Computed values

Task: estimate the r2SCAN+rVV10 result for HfS2(0001) grown on Cu2HgSiTe4(001).
Answer: work per unit area to separate the interface into two free surfaces 0.342 J/m2, d_min (film–substrate) 2.30 angstrom and dipole potential step across the interface 0.631 eV

Q: What does r2SCAN+rVV10 give for CdO(100) grown on WO3(001)?
A: The work per unit area to separate the interface into two free surfaces is 0.370 J/m2, the d_min (film–substrate) is 2.43 angstrom and the dipole potential step across the interface is -1.68 eV.

Task: estimate the r2SCAN+rVV10 result for Pm-3m RuAl(110) on Pm-3m BaZrO3(110), fit 2 (remark: this method failed a lab check: work of separation).
Answer: work per unit area to separate the interface into two free surfaces 1.55 J/m2

Task: estimate the r2SCAN+rVV10 result for NbSe2(0001) grown on Co2Si(001).
Answer: work per unit area to separate the interface into two free surfaces 1.35 J/m2, d_min (film–substrate) 2.26 angstrom and V_CPD 0.939 eV

Task: estimate the r2SCAN+rVV10 result for Fe(110) grown on BiOCl(001), lattice match 2 (remark: this method failed a lab check: work of separation).
Answer: work per unit area to separate the interface into two free surfaces 0.666 J/m2

Task: estimate the r2SCAN+rVV10 result for KCl(100) grown on OsAl2(001).
Answer: work per unit area to separate the interface into two free surfaces 0.358 J/m2, d_min (film–substrate) 2.99 angstrom and dipole potential step across the interface -1.73 eV

Q: What does r2SCAN+rVV10 give for BaNb4O6(001) grown on MgO(100) (remark: this method failed a lab check: work of separation)?
A: The work per unit area to separate the interface into two free surfaces is 2.00 J/m2.

Q: What does r2SCAN+rVV10 give for NaF(100) grown on GeAsSe(001)?
A: The work per unit area to separate the interface into two free surfaces is 0.198 J/m2, the d_min (film–substrate) is 3.10 angstrom and the dipole potential step across the interface is -0.237 eV.